formula & symmetry & method & enthalpy of formation [eV per atom] \\
\hline
CsKCa$_{2}$Sb$_{2}$ & Pmmm & DFT-LDA & -0.61 \\